| compound | space group | case | functional | remark | result |
|---|---|---|---|---|---|
| amorphous Nb2O5 | - | reaction Nb-O + H2S → Nb-SH + H-O of one molecule with one Nb-O bond, at one 1.86 Å bond picked as typical, with the attacked Nb bonded to 6 O, and the leaving O to 2 Nb at an angle of 145° to the bond | r2SCAN+rVV10 | a learned potential made the glass; other bonds change too; the molecule splits at another bond first | change in zero-point energy on reaction (from the free molecule and the empty glass) 0.17 eV |
| monoclinic ZrO2 | P21/c | C on O's site next to Ca on Zr's site, charge -1, spin 1/2, on the O site with 3 Zr at a mean 2.09 Å, about C1 symmetry, nucleus: O with 3 Zr at 2.04 to 2.16 Å, 2.74 Å from the atom with the most spin | r2SCAN on HSE06 geometries | the sign means little, as η is near 1 | eQV_zz/h at the ¹⁷O nucleus 0.37 MHz |
| BBr2* → BBr* + Br* on Mo(111) | - | - | harmonic transition-state theory on r2SCAN+rVV10//rev-vdW-DF2 | the same calculation in rev-vdW-DF2 missed its lab check on barriers; no saddle was found on the path; a reactant or product has no intact minimum; further bonds break past the saddle | log10(kf/s⁻¹) at 200 °C 13.0; log10(kf/s⁻¹) at 300 °C 13.1; log10(kf/s⁻¹) at 400 °C 13.1 |
| cubic Si (elemental silicon) | Fd-3m | thallium replacing silicon at the Shockley partial of 90° character, Burgers vector 1/6⟨112⟩, line along ⟨110⟩, glide plane (111), core structure: glide set, with the single-period reconstruction, one defect per 15.4 Å of line | DFT-r2SCAN | this method missed its lab check | segregation energy to the dislocation for charge state -1, sign chosen so that positive means attraction 0.75 eV; segregation energy to the dislocation for charge state +1, sign chosen so that positive means attraction 0.84 eV; segregation energy to the dislocation for charge state 0, sign chosen so that positive means attraction 0.72 eV |
| amorphous In-Ga oxide (In:Ga = 1:2) | - | O atom (neighbours Ga at 1.80 Å (which has 4 O), Ga at 1.90 Å (4 O), In at 2.20 Å (5 O); 2.41 Å from the defect) at interstitial H (charge -1; as H on metal; nearest metals Ga at 1.7 Å, In at 1.9 Å, In at 2.4 Å, Ga at 2.9 Å and Ga at 3.4 Å) | HSE06 ΔSCF on r2SCAN geometries | not checked against measurements; a learned potential made the glass; usually not the lowest form at this charge; without the cell's charged background, about 0.2 eV higher per unit of positive charge | ΔBE(O 1s) relative to the O mean in the defect-free film -0.58 eV |
| Nb_2 on the (101) surface of α-cristobalite SiO2 bearing 4.9 F atoms per nm² | - | - | r2SCAN+rVV10 | this method missed its lab check; reactions weren't searched for, so a lower one may exist | energy of the configuration with broken surface bonds relative to the lowest-energy intact one -1.02 eV |
| single Co atom adsorbed on the Cu(111) surface at 1/4 ML Cl coverage | - | - | RPBE | the same calculation in r2SCAN+rVV10 missed its lab check on metal adatoms; the added element's arrangement is assumed | atomic adsorption energy with respect to the isolated atom (negative means binding) -3.364 eV |
| aqueous oxidation of the Si-Si bond of SiH(OH)-SiH2 in the ring SiH(OH)(SiH2)5 (a cluster model of amorphous silicon) by HO2⁻ | - | 3 further explicit waters, etchant at 1 mol/L, multistep oxidation | PBE0-D3(BJ)/SMD//B3LYP-D4 | this method missed its lab check | Gibbs energy change ΔG for forming the prereaction complex from the separated reactants at 25 °C -16.8 kJ/mol; G_rel of the 1st TS (forming Si–O bond, 25 °C, zero at separated reactants) 24.6 kJ/mol; ΔG(INT) vs. separated reactants (adduct, 25 °C) 3.3 kJ/mol; free energy of the second transition state (Si–O bond forming, Si–Si and O–O bonds breaking, hydrogen transfer) with respect to the isolated reactants at 25 °C 11.3 kJ/mol; ΔGPC relative to isolated reactants (T = 25 °C) -505.7 kJ/mol |
| the reaction Mo((CH3)3CN)2(N(CH3)2)2* → Mo((CH3)3CN)2(CH3NCH2)(N(CH3)2)* + H* on Si-terminated tetragonal MoSi2(112) precovered with 2.4 N(CH3)2 per nm² | - | 1.65 nm² cell | harmonic transition-state theory on optB88-vdW//rev-vdW-DF2 | the same calculation in rev-vdW-DF2 missed its lab check on clean surfaces' barriers; may be too fast, as any rise to the separated fragments isn't counted | log10(kf/s⁻¹) at 200 °C -6.0; log10(kf/s⁻¹) at 300 °C -3.0; log10(kf/s⁻¹) at 400 °C -0.8; decadic logarithm of the reactive sticking coefficient at 300 °C in the absence of blocking by the layer -6.1 |
| diamond-cubic germanium | Fd-3m | substitutional Mn dopant (MnGe), at the measured lattice, charge -2, spin 5/2, about Td symmetry, nucleus: Ge with 4 Ge at 2.44 to 2.45 Å, 8.0 Å from the atom with the most spin, mean of 12 alike | r2SCAN on HSE06 geometries | the isotropic part lacks core polarization | isotropic ⁷³Ge hyperfine constant -0.91 MHz; b(⁷³Ge) (hyperfine tensor with A∥ = a + 2b) -0.04 MHz |
| amorphous InZnO_x (In/Zn = 1/3) | - | O atom (bonded to 1 In and 3 Zn; 3.09 Å from the defect) at an O vacancy with one H 4.1 Å away (charge -1; as H on metal; the missing O was bonded to 1 In and 3 Zn; the metals nearest to the vacant site are In at 1.4 Å, Zn at 1.8 Å, Zn at 2.1 Å, Zn at 2.7 Å and Zn at 3.3 Å) | DFT-r2SCAN | not checked against measurements; a learned potential made the glass; it may ionize in a larger cell; metals trap two of the electrons, and in HSE06 such forms are almost never as stable as charge +1; without the cell's charged background, about 0.2 eV higher per unit of positive charge; with the core hole its sign may differ | O 1s binding energy shift in the initial-state approximation, relative to the O mean in the pristine film -0.10 eV; change in the atom's initial-state O 1s binding energy on introducing the defect 0.04 eV |
| Mo-decorated Σ3(111)/[1-10] coherent twin GB in fcc-Ir | - | substituting for Ir, 1.3 solute atoms per nm² | PBEsol + Landauer transport | the same calculation in r2SCAN missed its lab check on pure metals' clean boundaries; may not be converged | RA_doped − RA_clean 0.061 fΩ m²; specific resistance 0.157 fΩ m²; mean electron reflection probability 23.2 %; Landauer conductance per unit area 1.472 ×10¹⁵ S/m² |
| the reactant complex of the gas-phase ligand exchange MoBr4 + SiH3N(CH3)2 → Mo(N(CH3)2)Br3 + SiH3Br | - | triplet | ωB97X-D3(BJ) | - | ΔS(298 K, 1 bar) relative to separated reactants -186.9 J/(mol K); total Hirshfeld charge of the reactant 1 fragment -0.10 e; integrated spin density on the atoms of reactant 1 1.95 |
| (2×1) phase of H-capped Si(001) | - | reaction GeH3SiH3(g) + H* → SiH3* + GeH4(g) (exchange with a surface group; the molecule's Si atom gives one of its own H atoms to the leaving group, and takes the surface's) at a surface Ge atom next to Si, 2.36 nm² cell | r2SCAN+rVV10 | its k-points omit Γ, so the gap may be too wide | energy of the slab's lowest unoccupied state relative to the vacuum level after reaction and removal of any gas-phase product -3.39 eV |
| pristine β-Si3N4(0001) | - | etch step *Si + *NH2 + HBr(g) → *Si-Br + NH3(g) (HBr turning NH2 into NH3; once the site has reacted with 2 HBr), 1.50 nm² cell | transition-state theory on r2SCAN+rVV10 | not checked against measurements; the products lie above the transition state; the surface is metastable, as it has a lower form | log base 10 of the number of barrier crossings per second per open site from the gas at 250 °C and 1 Torr 4.3; log base 10 of the number of barrier crossings per second per open site from the gas at 600 °C and 1 Torr 3.8; base-10 logarithm of the first-order rate constant in s⁻¹ for reaction of the adsorbed reactant at 25 °C 2.1; base-10 logarithm of the first-order rate constant in s⁻¹ for reaction of the adsorbed reactant at 250 °C 6.8; base-10 logarithm of the first-order rate constant in s⁻¹ for reaction of the adsorbed reactant at 600 °C 9.3 |
| amorphous InGaZnO4 (cooled at 3 K/ps) | - | O atom (bonded to 1 In and 3 Zn; 2.09 Å from the defect) at interstitial H (charge -1; as a hydroxyl; nearest metals Zn at 2.5 Å, In at 2.5 Å, Zn at 2.5 Å, In at 2.6 Å and Zn at 2.6 Å) | DFT-r2SCAN | such values missed their lab check; a learned potential made the glass; it may ionize in a larger cell; metals trap two of the electrons, and in HSE06 such forms are almost never as stable as charge +1; includes a lasting rearrangement of the glass | ¹⁷O NMR quadrupolar coupling parameter C_Q 2.30 MHz; EFG asymmetry parameter η 0.34 |
| amorphous InGaO_x (In/Ga = 3/1) | - | O atom (bonded to 3 In; 3.10 Å from the defect) at an O vacancy holding two H (charge 0; as two H on metals; the missing O was bonded to 3 In and 1 Ga; nearest metals In at 2.1 Å, Ga at 2.2 Å, In at 2.3 Å, In at 2.4 Å and In at 3.3 Å) | DFT-r2SCAN | not checked against measurements; a learned potential made the glass; with the core hole its sign may differ | O 1s binding energy shift in the initial-state approximation, relative to the O mean in the pristine film -0.62 eV; change in the atom's initial-state O 1s binding energy on introducing the defect 0.12 eV |
| cubic gallium monoarsenide | - | Zn on the Ga site neighboring Te on the As site (ZnGa–TeAs), charge 0 | DFT-r2SCAN | - | As Bader charge (mean of 3 atoms, 3.0 Å from defect centre) -0.68 e; Ga Bader charge (mean of 3 atoms, 3.4 Å from defect centre) 0.65 e; Ga Bader charge (mean of 5 atoms, 4.2 Å from defect centre) 0.67 e; Ga Bader charge (mean of 3 atoms, 5.0 Å from defect centre) 0.67 e |
| clean (111) surface of platinum | - | intact adsorbed SiMe2(NMe2)2, coverage 0.94 per nm² | r2SCAN on r2SCAN+rVV10 geometries | - | work function (WF) of the surface with the adsorbed species 3.54 eV |
| SiHMe3 adsorbed on bare monoclinic HfO2(001) | - | coverage 0.95 per nm², intact | r2SCAN+rVV10 | the surface is metastable, as it has a lower form; at best metastable, as a reacted form is lower in r2SCAN+rVV10 | surface deformation energy 0.10 eV; molecular deformation energy on adsorption 0.08 eV; adsorbate-slab interaction energy, excluding deformation energies -1.21 eV; E_ads,nl (nonlocal dispersion part of the adsorption energy) -0.37 eV |
| gas-phase protolysis Co(EtCp)2 + HI → Co(EtCp)I + EtCpH | - | EtCpH: 1-ethylcyclopentadiene | transition-state theory with Eckart tunneling on PW6B95-D3(BJ)//ωB97X-D3(BJ) | the same calculation in ωB97M-V missed its lab check on rates; needs a change of spin, so may be far slower | quartet-channel log₁₀[k_HPL/(cm³ molecule⁻¹ s⁻¹)] at 100 °C -22.1; quartet-channel log₁₀[k_HPL/(cm³ molecule⁻¹ s⁻¹)] at 200 °C -20.2; quartet-channel log₁₀[k_HPL/(cm³ molecule⁻¹ s⁻¹)] at 300 °C -19.0; quartet-channel log₁₀[k_HPL/(cm³ molecule⁻¹ s⁻¹)] at 400 °C -18.1 |
| bare bixbyite In2O3(111) | - | surface In atom (bonded to 5 O, and to O of the adsorbate; 1.0 Å below the adsorbate-free surface's top heavy atom; one of 2 alike) beside intact adsorbed acetylacetone (enol), coverage 0.56 per nm² | HSE06 ΔSCF on r2SCAN+rVV10 geometries | its calibration, in a metal, may not carry over; at best metastable, as a reacted form is lower | In 3d5/2 core-level binding energy (CLBE, from the surface's pre-adsorption vacuum level, aligned to one measured peak) 449.47 eV |
| the aqueous equilibrium [Ta(C5H7O2)(OH)4] + C5H8O2 ⇌ [TaO(C5H7O2)2(OH)] + 2 H2O | - | ligand, in any protonation state: acetylacetonate | PBE0-D3(BJ)/SMD//B3LYP-D4 with no outer waters | not checked against measurements, and ωB97M-V/SMD's mean absolute error on binding constants is 9.3 log units | log10(Keq) at T = 25 °C 2.9 |
| vacancy-compensated Lu-doped Pca2₁ ZrO2, Lu on 6.25% of cation sites and vacancies on 1.56% of O sites | - | (001) film at +2% biaxial strain, one quasi-random Zr30Lu2O63 cell, uniform polarization reversal with oxygen crossing the cation planes, through Pbcm | r2SCAN+rVV10 | this method missed its lab check; real films switch at far lower fields | intrinsic coercive field for forward switching, from the steepest slope of the energy path 14.7 MV/cm; homogeneous-switching coercive field from the path's steepest slope, backward 14.1 MV/cm |
| clean (111) surface of palladium | - | C atom (bonded to H and 2 C, and to Pd of the surface; one of 5 alike) of intact adsorbed aniline, coverage 0.95 per nm² | PBEsol ΔSCF on r2SCAN+rVV10 geometries | its lab check passed, but had no case like this | EB(C 1s) (EF = 0, calibrated to one experimental line) 284.37 eV |
| aqueous oxidation of the Si-H bond of Si(CH3)3-H (a cluster model of hydrogen-rich SiC or SiCO) by H2O2 | - | 3 further explicit waters, etchant at 1 mol/L, one-step oxidation | PBE0-D3(BJ)/SMD//B3LYP-D4 | this method missed its lab check; the change with temperature is unreliable; B3LYP-D4 and ωB97M-V disagree, so the saddle may be misplaced | log10 of the Eyring rate constant per bond (s⁻¹) at 80 °C and 1 M etchant -7.7 |
| single Ni adatom on 1.5% biaxially tensile-strained W(110) | - | - | r2SCAN+rVV10 | not checked against measurements | Ea for hopping along the fast-diffusion direction 0.486 eV |
| Pt(CH3)2(CO)2···O pre-reaction complex for gas-phase abstraction leading to Pt(CH2)(CH3)(CO)2 + OH | - | triplet | ωB97X-D3(BJ) | - | C–H distance (bond broken in the reaction) 1.10 Å; carbon-hydrogen bond order from Mayer analysis for the bond that the reaction breaks 0.95; O-H bond distance (bond that forms during the reaction) 2.75 Å; O-H Mayer bond order (bond formed by the reaction) 0.00 |
| Sc(N(CH3)2)3 + OH → Sc(CH3NCH2)(N(CH3)2)2 + H2O (gas-phase abstraction) | - | - | transition-state theory with Eckart tunneling on ωB97M-V//ωB97X-D3(BJ) | not checked against measurements; in ωB97M-V at 300 °C it's limited by collisions, so only an upper bound; overstated, as the saddle lies below the reactants; the pair may be trapped as a complex | base-10 logarithm of the high-pressure-limit probability of reaction per collision at 100 °C 0.0; base-10 logarithm of the high-pressure-limit probability of reaction per collision at 200 °C 0.0; base-10 logarithm of the high-pressure-limit probability of reaction per collision at 300 °C 0.0; base-10 logarithm of the high-pressure-limit probability of reaction per collision at 400 °C 0.0 |
| gaseous Cr(CO)4(OH2) | - | name: aquatetracarbonylchromium | binary-encounter-Bethe (BEB) theory on G0W0 levels//ωB97X-D3(BJ) | not checked against measurements | total cross section for ionization by electron impact at 8 eV 0.209 Å²; total cross section for ionization by electron impact at 10 eV 0.931 Å²; total cross section for ionization by electron impact at 12 eV 1.59 Å²; total cross section for ionization by electron impact at 15 eV 2.64 Å²; total cross section for ionization by electron impact at 20 eV 6.19 Å²; total cross section for ionization by electron impact at 30 eV 12.0 Å² |
| molecular O2 interstitial defect in amorphous InZnO (In/Zn = 1/2) | - | mean over sites beside voids, Fermi level at the conduction band minimum, against O2 gas | HISS | a learned potential made the glass; not checked against measurements, and a related check on crystals missed; without dispersion | charged-state formation energy (q = 0) 1.50 eV |
| orthorhombic RhSi (rhodium monosilicide) | Pnma | Ag on the Si site (AgSi), rich limits set by the pure elements or spontaneous vacancies, ignoring other compounds | RPBE on r2SCAN geometries | not checked against measurements | solution energy of Ag under Rh-rich conditions, relative to bulk Ag 1.70 eV; solution energy of Ag under Si-rich conditions, relative to bulk Ag 3.28 eV |